formula & space group & case & theory & remark & result \\
\hline
Al2SrSi2 & P-3m1 & r2SCAN lattice parameters and atomic positions & r2SCAN meta-GGA & - & product ρλ of resistivity and mean free path (constant mean free path, along a) 113 ×10⁻¹⁶ Ω m²; product ρλ of resistivity and mean free path (constant mean free path, along c) 313 ×10⁻¹⁶ Ω m²; product ρλ of resistivity and mean free path (constant mean free path, from the conductivity's mean over directions) 143 ×10⁻¹⁶ Ω m² \\
covellite copper(II) sulfide & P63/mmc & r2SCAN lattice parameters and atomic positions & DFT (PBEsol) & - & product ρλ of resistivity and mean free path (constant mean free path, along a) 15.6 ×10⁻¹⁶ Ω m²; product ρλ of resistivity and mean free path (constant mean free path, along c) 119 ×10⁻¹⁶ Ω m²; product ρλ of resistivity and mean free path (constant mean free path, from the conductivity's mean over directions) 22.0 ×10⁻¹⁶ Ω m² \\
Ga2Au3Rb & Pnma & r2SCAN-relaxed structure, b < c < a & DFT (PBEsol) & - & product ρλ of resistivity and mean free path (constant mean free path, along a) 33.6 ×10⁻¹⁶ Ω m²; product ρλ of resistivity and mean free path (constant mean free path, along b) 19.9 ×10⁻¹⁶ Ω m²; product ρλ of resistivity and mean free path (constant mean free path, along c) 53.6 ×10⁻¹⁶ Ω m²; product ρλ of resistivity and mean free path (constant mean free path, from the conductivity's mean over directions) 30.4 ×10⁻¹⁶ Ω m² \\
Pb5Rh4 & Fmmm & r2SCAN-optimized geometry with lattice parameters a < b < c & DFT (PBEsol) & - & product ρλ of resistivity and mean free path (constant mean free path, along a) 32.9 ×10⁻¹⁶ Ω m²; product ρλ of resistivity and mean free path (constant mean free path, along b) 34.9 ×10⁻¹⁶ Ω m²; product ρλ of resistivity and mean free path (constant mean free path, along c) 18.5 ×10⁻¹⁶ Ω m²; product ρλ of resistivity and mean free path (constant mean free path, from the conductivity's mean over directions) 26.5 ×10⁻¹⁶ Ω m² \\
CuNb4Si & P4/mcc & r2SCAN lattice parameters and atomic positions & HSE06 hybrid DFT & - & product ρλ of resistivity and mean free path (constant mean free path, along a) 18.8 ×10⁻¹⁶ Ω m²; product ρλ of resistivity and mean free path (constant mean free path, along c) 9.27 ×10⁻¹⁶ Ω m²; product ρλ of resistivity and mean free path (constant mean free path, from the conductivity's mean over directions) 14.0 ×10⁻¹⁶ Ω m² \\
beta-MoB & Cmcm & - & DFT (PBEsol) & not checked against measurements & product ρλ of resistivity and mean free path (constant mean free path, along a) 8.68 ×10⁻¹⁶ Ω m²; product ρλ of resistivity and mean free path (constant mean free path, along b) 7.62 ×10⁻¹⁶ Ω m²; product ρλ of resistivity and mean free path (constant mean free path, along c) 5.66 ×10⁻¹⁶ Ω m²; product ρλ of resistivity and mean free path (constant mean free path, averaged over directions) 7.09 ×10⁻¹⁶ Ω m² \\
LaPdAs & P63/mmc & r2SCAN structure & r2SCAN with spin–orbit coupling & - & product ρλ of resistivity and mean free path (constant mean free path, along a) 106 ×10⁻¹⁶ Ω m²; product ρλ of resistivity and mean free path (constant mean free path, along c) 397 ×10⁻¹⁶ Ω m²; product ρλ of resistivity and mean free path (constant mean free path, from the conductivity's mean over directions) 140 ×10⁻¹⁶ Ω m² \\
A15 V3As & Pm-3n & r2SCAN structure & r2SCAN with spin–orbit coupling & - & product ρλ of resistivity and mean free path (constant mean free path) 24.6 ×10⁻¹⁶ Ω m² \\
AlB2-type MgB2 & P6/mmm & - & r2SCAN meta-GGA & not checked against measurements & product ρλ of resistivity and mean free path (constant mean free path, along a) 8.58 ×10⁻¹⁶ Ω m²; product ρλ of resistivity and mean free path (constant mean free path, along c) 11.1 ×10⁻¹⁶ Ω m²; product ρλ of resistivity and mean free path (constant mean free path, averaged over directions) 9.27 ×10⁻¹⁶ Ω m² \\
Al12W & Im-3 & r2SCAN lattice parameters and atomic positions & HSE06 hybrid DFT & - & product ρλ of resistivity and mean free path (constant mean free path) 23.9 ×10⁻¹⁶ Ω m² \\
Pd2BiO4 & P-1 & r2SCAN-optimized geometry with lattice parameters a < b < c & r2SCAN with spin–orbit coupling & it has a gap, or nearly one, in some functional, so may be no metal & product ρλ of resistivity and mean free path (constant mean free path, from the conductivity's mean over directions) 64.8 ×10⁻¹⁶ Ω m² \\
Pd3Ca2Ge & R-3m & - & r2SCAN meta-GGA & not checked against measurements & product ρλ of resistivity and mean free path (constant mean free path, along a) 27.3 ×10⁻¹⁶ Ω m²; product ρλ of resistivity and mean free path (constant mean free path, along c) 13.8 ×10⁻¹⁶ Ω m²; product ρλ of resistivity and mean free path (constant mean free path, averaged over directions) 20.6 ×10⁻¹⁶ Ω m² \\
L12 Ir3Zr & Pm-3m & - & r2SCAN meta-GGA & not checked against measurements & product ρλ of resistivity and mean free path (constant mean free path) 8.41 ×10⁻¹⁶ Ω m² \\
rock-salt TiN & Fm-3m & - & TASK & not checked against measurements & product ρλ of resistivity and mean free path (constant mean free path) 6.00 ×10⁻¹⁶ Ω m² \\
RhTi2 & I4/mmm & r2SCAN lattice parameters and atomic positions & LAK & - & product ρλ of resistivity and mean free path (constant mean free path, along a) 13.1 ×10⁻¹⁶ Ω m²; product ρλ of resistivity and mean free path (constant mean free path, along c) 23.1 ×10⁻¹⁶ Ω m²; product ρλ of resistivity and mean free path (constant mean free path, from the conductivity's mean over directions) 15.3 ×10⁻¹⁶ Ω m² \\
InCuPt2 & P4/mmm & r2SCAN lattice parameters and atomic positions & r2SCAN with spin–orbit coupling & - & product ρλ of resistivity and mean free path (constant mean free path, along a) 19.3 ×10⁻¹⁶ Ω m²; product ρλ of resistivity and mean free path (constant mean free path, along c) 11.7 ×10⁻¹⁶ Ω m²; product ρλ of resistivity and mean free path (constant mean free path, from the conductivity's mean over directions) 15.8 ×10⁻¹⁶ Ω m² \\
Hf3Sb & I-4 & r2SCAN lattice parameters and atomic positions & r2SCAN with spin–orbit coupling & - & product ρλ of resistivity and mean free path (constant mean free path, along a) 62.1 ×10⁻¹⁶ Ω m²; product ρλ of resistivity and mean free path (constant mean free path, along c) 30.5 ×10⁻¹⁶ Ω m²; product ρλ of resistivity and mean free path (constant mean free path, from the conductivity's mean over directions) 46.1 ×10⁻¹⁶ Ω m² \\
Ni2TaTeSe & Pnma & r²SCAN geometry, b < a < c setting & DFT (PBEsol) & without dispersion, so weakly bound layers or chains may lie too far apart & product ρλ of resistivity and mean free path (constant mean free path, along a) 13.2 ×10⁻¹⁶ Ω m²; product ρλ of resistivity and mean free path (constant mean free path, along b) 16.3 ×10⁻¹⁶ Ω m²; product ρλ of resistivity and mean free path (constant mean free path, along c) 392 ×10⁻¹⁶ Ω m²; product ρλ of resistivity and mean free path (constant mean free path, from the conductivity's mean over directions) 21.5 ×10⁻¹⁶ Ω m² \\
IrZrSi & Pnma & r²SCAN geometry, b < a < c setting & HSE06 hybrid DFT & - & product ρλ of resistivity and mean free path (constant mean free path, along a) 27.2 ×10⁻¹⁶ Ω m²; product ρλ of resistivity and mean free path (constant mean free path, along b) 18.3 ×10⁻¹⁶ Ω m²; product ρλ of resistivity and mean free path (constant mean free path, along c) 15.2 ×10⁻¹⁶ Ω m²; product ρλ of resistivity and mean free path (constant mean free path, from the conductivity's mean over directions) 19.1 ×10⁻¹⁶ Ω m² \\
Bi2Hf & Pnnm & r²SCAN meta-GGA geometry, axes labelled b, a, c from longest to shortest & LAK & without dispersion, so weakly bound layers or chains may lie too far apart & product ρλ of resistivity and mean free path (constant mean free path, along a) 124 ×10⁻¹⁶ Ω m²; product ρλ of resistivity and mean free path (constant mean free path, along b) 56.8 ×10⁻¹⁶ Ω m²; product ρλ of resistivity and mean free path (constant mean free path, along c) 59.9 ×10⁻¹⁶ Ω m²; product ρλ of resistivity and mean free path (constant mean free path, from the conductivity's mean over directions) 70.8 ×10⁻¹⁶ Ω m² \\
niobium & Im-3m & r2SCAN lattice parameters and atomic positions & HSE06 hybrid DFT & - & product ρλ of resistivity and mean free path (constant mean free path) 4.04 ×10⁻¹⁶ Ω m² \\
shandite Pb2Ni3S2 & - & r2SCAN lattice parameters and atomic positions & DFT (PBEsol) & - & product ρλ of resistivity and mean free path (constant mean free path, along a) 40.0 ×10⁻¹⁶ Ω m²; product ρλ of resistivity and mean free path (constant mean free path, along c) 35.5 ×10⁻¹⁶ Ω m²; product ρλ of resistivity and mean free path (constant mean free path, from the conductivity's mean over directions) 38.4 ×10⁻¹⁶ Ω m² \\
Ca5Ag3 & I4/mcm & r2SCAN structure & DFT (PBEsol) & - & product ρλ of resistivity and mean free path (constant mean free path, along a) 20.2 ×10⁻¹⁶ Ω m²; product ρλ of resistivity and mean free path (constant mean free path, along c) 24.1 ×10⁻¹⁶ Ω m²; product ρλ of resistivity and mean free path (constant mean free path, from the conductivity's mean over directions) 21.3 ×10⁻¹⁶ Ω m² \\
orthorhombic copper germanium selenide & Imm2 & at the r2SCAN equilibrium geometry, lattice constants ordered a < c < b & LAK & its Fermi surface is small, so slight doping could change this greatly; it has a gap, or nearly one, in some functional, so may be no metal & product ρλ of resistivity and mean free path (constant mean free path, along a) 92.1 ×10⁻¹⁶ Ω m²; product ρλ of resistivity and mean free path (constant mean free path, along b) 400 ×10⁻¹⁶ Ω m²; product ρλ of resistivity and mean free path (constant mean free path, along c) 234 ×10⁻¹⁶ Ω m²; product ρλ of resistivity and mean free path (constant mean free path, from the conductivity's mean over directions) 170 ×10⁻¹⁶ Ω m² \\
Ca5Si3 & I4/mcm & r2SCAN structure & r2SCAN meta-GGA & the structure isn't fully relaxed & product ρλ of resistivity and mean free path (constant mean free path, along a) 147 ×10⁻¹⁶ Ω m²; product ρλ of resistivity and mean free path (constant mean free path, along c) 155 ×10⁻¹⁶ Ω m²; product ρλ of resistivity and mean free path (constant mean free path, from the conductivity's mean over directions) 150 ×10⁻¹⁶ Ω m² \\
InAu2Lu2 & P4/mbm & r2SCAN lattice parameters and atomic positions & r2SCAN meta-GGA & - & product ρλ of resistivity and mean free path (constant mean free path, along a) 26.0 ×10⁻¹⁶ Ω m²; product ρλ of resistivity and mean free path (constant mean free path, along c) 8.89 ×10⁻¹⁶ Ω m²; product ρλ of resistivity and mean free path (constant mean free path, from the conductivity's mean over directions) 15.8 ×10⁻¹⁶ Ω m² \\
CuScGe & P-62m & r2SCAN lattice parameters and atomic positions & DFT (PBEsol) & - & product ρλ of resistivity and mean free path (constant mean free path, along a) 71.4 ×10⁻¹⁶ Ω m²; product ρλ of resistivity and mean free path (constant mean free path, along c) 31.1 ×10⁻¹⁶ Ω m²; product ρλ of resistivity and mean free path (constant mean free path, from the conductivity's mean over directions) 49.9 ×10⁻¹⁶ Ω m² \\
PdHfSi & Pnma & r²SCAN geometry, b < a < c setting & DFT (PBEsol) & its Fermi surface is small, so slight doping could change this greatly & product ρλ of resistivity and mean free path (constant mean free path, along a) 161 ×10⁻¹⁶ Ω m²; product ρλ of resistivity and mean free path (constant mean free path, along b) 117 ×10⁻¹⁶ Ω m²; product ρλ of resistivity and mean free path (constant mean free path, along c) 210 ×10⁻¹⁶ Ω m²; product ρλ of resistivity and mean free path (constant mean free path, from the conductivity's mean over directions) 154 ×10⁻¹⁶ Ω m² \\
PtCaSi & P21/c & r²SCAN geometry, b < a < c setting & r2SCAN with spin–orbit coupling & - & product ρλ of resistivity and mean free path (constant mean free path, from the conductivity's mean over directions) 39.2 ×10⁻¹⁶ Ω m² \\
Pt2Te3 & R-3m & r2SCAN lattice parameters and atomic positions & DFT (PBEsol) & without dispersion, so weakly bound layers or chains may lie too far apart & product ρλ of resistivity and mean free path (constant mean free path, along a) 22.1 ×10⁻¹⁶ Ω m²; product ρλ of resistivity and mean free path (constant mean free path, along c) 57.9 ×10⁻¹⁶ Ω m²; product ρλ of resistivity and mean free path (constant mean free path, from the conductivity's mean over directions) 27.9 ×10⁻¹⁶ Ω m² \\
Ir3YB2 & P6/mmm & r2SCAN lattice parameters and atomic positions & LAK & - & product ρλ of resistivity and mean free path (constant mean free path, along a) 24.5 ×10⁻¹⁶ Ω m²; product ρλ of resistivity and mean free path (constant mean free path, along c) 10.1 ×10⁻¹⁶ Ω m²; product ρλ of resistivity and mean free path (constant mean free path, from the conductivity's mean over directions) 16.6 ×10⁻¹⁶ Ω m² \\
TiLaGe3 & P63/mmc & r2SCAN lattice parameters and atomic positions & LAK & - & product ρλ of resistivity and mean free path (constant mean free path, along a) 33.0 ×10⁻¹⁶ Ω m²; product ρλ of resistivity and mean free path (constant mean free path, along c) 31.6 ×10⁻¹⁶ Ω m²; product ρλ of resistivity and mean free path (constant mean free path, from the conductivity's mean over directions) 32.5 ×10⁻¹⁶ Ω m² \\